Compound  Space group  System  Theory  Remark  Result
Mn<sub>2</sub>NiPd<sub>9</sub>Ga<sub>2</sub>  Cmmm  middle pair  PBEsol  doubtful  net spin magnetization integrated over the cell 16.85 μB; pair association energy (negative favors association) -0.095 eV
CsCd<sub>4</sub>P<sub>3</sub>  P4/mmm  Sn<sub>P</sub> center (4-fold site), 1 of 12 replaced  PBEsol  doubtful  net spin magnetization integrated over the cell 0.333 μB; largest local magnetic moment (spin contribution) 0.063 μB
NpAl<sub>3</sub>  Pm-3m  Zr<sub>Np</sub> center, 1 of 8 replaced  PBEsol  -  net spin magnetization integrated over the cell 4.987 μB; largest local magnetic moment (spin contribution) 3.513 μB
Fr<sub>2</sub>PtTe<sub>2</sub>  Immm  neutral V<sub>Pt</sub> center, 35-atom host supercell  MS-PBEl  -  net spin magnetization integrated over the cell 2 μB; largest local magnetic moment (spin contribution) 0.219 μB
YScTa<sub>2</sub>O<sub>8</sub>  P2  neutral H<sub>i</sub> center, 24-atom host supercell  LDA  -  net spin magnetization integrated over the cell 0.986 μB; largest local magnetic moment (spin contribution) 0.290 μB
Co<sub>4</sub>B<sub>6</sub>O<sub>13</sub>  I-43m  S<sub>O</sub> center (4-fold site), 1 of 26 replaced  r2SCAN+rVV10  not the ground state  net spin magnetization integrated over the cell 24 μB; largest local magnetic moment (spin contribution) 2.581 μB
chalcopyrite copper aluminum disulfide  -  Bi<sub>S</sub> center, 1 of 16 replaced  r2SCAN  -  net spin magnetization integrated over the cell 1 μB; largest local magnetic moment (spin contribution) 0.211 μB
ferroelectric lithium tantalate  -  Al<sub>Li</sub> center, 1 of 8 replaced  optB88-vdW  doubtful: the moment doesn't fit the electron count, so bands are partly filled on this k-mesh  net spin magnetization integrated over the cell 0.597 μB; largest local magnetic moment (spin contribution) 0.104 μB
Mg<sub>2</sub>RuFeO<sub>6</sub>  R3  neutral Ru<sub>Fe</sub> center, 40-atom host supercell  PBEsol  doubtful  net spin magnetization integrated over the cell 6.055 μB; largest local magnetic moment (spin contribution) 3.219 μB
BeLa<sub>3</sub>LuS<sub>7</sub>  P6<sub>3</sub>  Sb<sub>S</sub> center (site 1 of 3), 1 of 14 replaced  PBEsol  -  net spin magnetization integrated over the cell 0.944 μB; largest local magnetic moment (spin contribution) 0.227 μB
ordered Hg<sub>0.25</sub>Zn<sub>0.75</sub>Te  R3m  Bi<sub>Te</sub> center (site 4 of 4), 1 of 16 replaced  r2SCAN+D3(BJ)  doubtful: the moment doesn't fit the electron count, so bands are partly filled on this k-mesh  net spin magnetization integrated over the cell 0.556 μB; largest local magnetic moment (spin contribution) 0.100 μB
Rb<sub>3</sub>NaRu<sub>2</sub>O<sub>8</sub>  P-3m1  neutral V<sub>Rb</sub> center (6-fold site), 42-atom host supercell  r2SCAN+D3(BJ)-ATM  -  net spin magnetization integrated over the cell 11 μB; largest local magnetic moment (spin contribution) 0.824 μB
Rb<sub>3</sub>CrH<sub>6</sub>  Fm-3m  neutral V<sub>Rb</sub> center (6-fold site), 40-atom host supercell  r2SCAN  -  net spin magnetization integrated over the cell 11 μB; largest local magnetic moment (spin contribution) 1.966 μB
K3Cu2O4  Cmcm  neutral H interstitial, 36-atom cell  r2SCAN+D3(BJ)  -  net spin magnetization integrated over the cell 3 μB; largest local magnetic moment (spin contribution) 0.571 μB
Ca<sub>2</sub>BiSbO<sub>6</sub>  R-3  Sn<sub>Sb</sub> center, 1 of 4 replaced  vdW-DF-cx  doubtful  net spin magnetization integrated over the cell 0.137 μB; largest local magnetic moment (spin contribution) 0.009 μB
beta-germanium nitride  P6<sub>3</sub>/m  Zn<sub>Ge</sub> center, 1 of 18 replaced  r2SCAN  -  net spin magnetization integrated over the cell 2 μB; largest local magnetic moment (spin contribution) 0.592 μB